First-principles data

formula  symmetry  case  functional  calculated widest band gap in the vicinity of the Fermi level [eV]  calculated energy of the lowest unoccupied state relative to the highest occupied state [eV]
monoclinic CaHfSiO5  C2/c, no. 15  Lu substitutional on Ca, 16.7% Lu-doped  DFT-PBEsol  4.736  0.000